Q: What does r2SCAN give for the W-F complex (substitutional W and off-center substitutional F on two Mo sites) in molybdenum (Mo) (space group Im3̄m, #229) (separated by 3.44 Å, their lattice sites by 2.73 Å, no host atom adjacent to both, 5 Mo around F, 108-site supercell)?
A: The shortest fluorine-molybdenum distance is 2.18 Å and the displacement of F from the ideal lattice site is 1.05 Å.